Computed values

Task: estimate the r2SCAN with HSE06 band edges result for V(O) in monoclinic OS2Y2 (P2_1/c, monoclinic) (under the most favorable growth conditions for the defect) (remark: further charges may be stable).
Answer: formation energy in the +2 charge state with the Fermi level at the valence band maximum -2.97 eV, formation energy in the +1 charge state with the Fermi level at the valence band maximum -1.18 eV and formation energy in the 0 charge state with the Fermi level at the valence band maximum 1.47 eV

Task: estimate the r2SCAN+rVV10 with HSE06 band edges result for V(S) in orthorhombic S4SnSr2 (Ama2, orthorhombic) (4b lattice site, (x, y, z) = (0.25, 0.07, 0.81), growth limit where this defect forms most easily) (remark: further charges may be stable).
Answer: formation energy in the +2 charge state with the Fermi level at the valence band maximum -1.26 eV, formation energy in the +1 charge state with the Fermi level at the valence band maximum 0.12 eV and formation energy in the 0 charge state with the Fermi level at the valence band maximum 1.24 eV

Q: What does r2SCAN with HSE06 band edges give for F(O) in orthorhombic Bi2O7Sr2 (Imma, orthorhombic) (8h site at (0, 0.09, 0.27), in equilibrium with the host's decomposition products) (remark: further charges may be stable)?
A: The formation energy in the +1 charge state with the Fermi level at the valence band maximum is -1.37 eV and the formation energy in the -1 charge state with the Fermi level at the valence band maximum is 2.50 eV.

Q: What does r2SCAN+rVV10 with HSE06 band edges give for H(i) in orthorhombic AlP3Sr3 (Cmce, orthorhombic) (under the most favorable growth conditions for the defect)?
A: The formation energy in the +1 charge state with the Fermi level at the valence band maximum is -0.04 eV and the formation energy in the -1 charge state with the Fermi level at the valence band maximum is 2.70 eV.

Q: What does r2SCAN with HSE06 band edges give for La(Bi) in monoclinic Bi5O7(NO3) (pentabismuth heptaoxide nitrate) (P2_1/c, monoclinic) (4e site (0.35, 0.69, 0.91), in equilibrium with the decomposition products of the host)?
A: The formation energy in the 0 charge state with the Fermi level at the valence band maximum is 0.20 eV.

Q: What does r2SCAN with HSE06 band edges give for Ag on In's site in AgIn5S8 (F-43m) (site 4c at 0.25 0.25 0.25, in the growth that favours it most) (remark: further charges may be stable)?
A: The formation energy in the +2 charge state with the Fermi level at the valence band maximum is 1.71 eV, the formation energy in the +1 charge state with the Fermi level at the valence band maximum is 1.33 eV, the formation energy in the 0 charge state with the Fermi level at the valence band maximum is 1.24 eV and the formation energy in the -2 charge state with the Fermi level at the valence band maximum is 2.00 eV.

Task: estimate the r2SCAN with HSE06 band edges result for O(i) in tetragonal Be2K2Na4O5 (P4_2/mnm, tetragonal) (under the most favorable growth conditions for the defect) (remark: further charges may be stable).
Answer: formation energy in the 0 charge state with the Fermi level at the valence band maximum 1.30 eV, formation energy in the -1 charge state with the Fermi level at the valence band maximum 3.86 eV and formation energy in the -2 charge state with the Fermi level at the valence band maximum 6.35 eV

Q: What does r2SCAN+rVV10 with HSE06 band edges give for Mg(In) in tetragonal AgIn2PSe2 (I-4m2, tetragonal) (under the most favorable growth conditions for the defect)?
A: The formation energy in the 0 charge state with the Fermi level at the valence band maximum is 1.53 eV and the formation energy in the -1 charge state with the Fermi level at the valence band maximum is 1.59 eV.